At the r2SCAN+rVV10 level, Cu3Au (111)/polar orthorhombic hafnia-structured ZrO2 (100) (remark: this method failed a lab check: a work of adhesion's change between two substrates) shows an interfacial work of separation of 0.740 J m⁻², a work of adhesion (limited to the metal's work of cohesion) of 0.741 J m⁻² and a contact angle θ of 123 degrees.